r2SCAN meta-GGA predicts that monoclinic KVB2O6 in Cc has a density of 2.77 g/cm³ and a cohesive energy of 6.03 eV/atom.